First-principles data

1. Ni9InSn2 [P4/mmm], neutral V_Ni center (site 3 of 4), 48-atom supercell: GGA-PBEsol (remark: doubtful: two programs disagree under PBEsol) total magnetic moment per cell 1.691 μB
2. Hf3MnIr2 (1 1 0) [P4/mmm], 6.9 Å thick layer: r²SCAN N(E) within ~0.2 eV of E_F 0.526 states/eV per atom, spin polarization P close to the Fermi level -19.35 %, maximum local spin moment 3.996 μB
3. Hf2VZn [P4/mmm]: GGA-PBEsol unit-cell parameter a 3.267 Å, lattice parameter c 6.487 Å, crystallographic density D_x 11.35 g cm⁻³, average nearest-neighbor distance ⟨d_NN⟩ 2.808 Å, shortest interatomic distance 2.792 Å
4. CuC4N2H4Cl2, neutral V_Cl center in a sheet, 26-atom supercell: PBEsol+SOC (remark: doubtful) E_vac − E_CBM 3.98 eV
5. Pt5Pd2Zn [C2/m], neutral V_Zn center, 32-site supercell, all Δμ = 0 relative to the elemental phases: r²SCAN defect formation enthalpy ΔH_f 2.20 eV
6. LiCuGa2Se4 [I-42m]: r²SCAN heat of formation -0.80 eV per atom
7. La3Zn2Sn2 [Immm], (100) surface, 8.9 Å film: HSE (remark: doubtful: it includes the strain energy of another functional's geometry) γ_surf 1.09 J m-2
8. TaCo2Ni [R-3m], (0001) surface, 18.5 Å film: HSE theoretical energy gap 0.00 eV
9. Ca6Ag5PdAl9 [P-1], pair arrangement: intermediate: GGA-PBEsol (remark: doubtful) energy change ΔE on forming the pair from isolated defects -0.047 eV
10. A15 Nb3Al [Pm-3n], Pt substituting for Al, 25% Pt: r²SCAN unit-cell parameter a 5.177 Å, average distance from the dopant site to its 12 nearest neighbors 2.925 Å, volume change per atom -0.448 %
11. diarsenic triselenide [C2/m], Ti_As center (6-fold site), dopant: Ti, 12.5%: optB88-vdW (remark: doubtful: the moment doesn't fit the electron count, so bands are partly filled on this k-mesh) total magnetic moment per cell 0.720 μB, maximum local spin moment 0.573 μB
12. W3S4Se2 [Amm2]: rev-vdW-DF2 average volume per atom 19.4 Å^3/atom
13. NbWCN [Cm], neutral O_i center, 24-site supercell, all Δμ = 0 relative to the elemental phases: HSE (remark: doubtful: it includes the strain energy of another functional's geometry) defect formation enthalpy ΔH_f 3.68 eV
14. KRb3Al4As4O2 [P1]: SevenNet-0+D3(BJ) (machine-learned potential) shear sound speed (polycrystalline) 1.847 km s⁻¹, θ_D from elastic constants 213.1 K
15. Cd2Hg2STe3 [Pmm2], neutral V_Hg center (next to 4 Te), 32-site supercell, all Δμ = 0 relative to the elemental phases: PBEsol+D3(BJ) (remark: doubtful: it includes the strain energy of another functional's geometry) defect formation enthalpy ΔH_f 1.92 eV
16. Cd4Sn2Se3S5 [Pm]: PET-MAD-S 1.6 (machine-learned potential) Voigt–Reuss–Hill shear modulus 13.00 GPa, Young's modulus (Voigt–Reuss–Hill average) 33.92 GPa, maximum phonon frequency at Γ (simulation cell) 336.6 cm-1, mixing energy relative to Cd2SnSe4 and Cd2SnS4 in the I-42m structure 1.822 meV/atom, VRH Poisson's ratio 0.305, longitudinal sound speed in the polycrystalline material 3.168 km s⁻¹
17. Sc3Hf3MnBi2 [P-62m], neutral V_Hf center, 27-atom supercell: GGA-PBEsol N(E) within ~0.4 eV of E_F 0.914 states/eV per atom, total magnetic moment per cell 0.000 μB, maximum local spin moment 0.000 μB, spin polarization P close to the Fermi level 0.36 %
18. InAl3AsSb3 [Amm2], Ga_Al center (next to 1 As and 3 Sb), 1/12 substitution: GGA-PBEsol substitution energy 0.10 eV
19. CdHg2Zn3Se6 [Pmm2], neutral V_Se center (site 5 of 6), 24-atom supercell: HSE theoretical width of the largest electronic gap close to E_F 1.592 eV, theoretical occupied-unoccupied gap 1.592 eV
20. La4InGa2 [R-3m], (10-11) surface, 8.9 Å film: mBEEF electron work function 2.90 eV
21. BaPd2Au [R-3m]: optB88-vdW (remark: doubtful: it includes the strain energy of another functional's geometry) heat of formation -0.51 eV per atom
22. HgZn5S6 [P3m1]: r²SCAN unit-cell parameter a 3.857 Å, lattice parameter c 19.13 Å
23. La2Ni2Ga [Cmmm]: GGA-PBEsol average volume per atom 20.6 Å^3/atom
24. In4SbTe3 [I4/mmm], (100) surface, 9.2 Å film: r²SCAN average nearest-neighbor distance ⟨d_NN⟩ 3.027 Å, film thickness (nucleus to nucleus) 6.716 Å, shortest interatomic distance 2.939 Å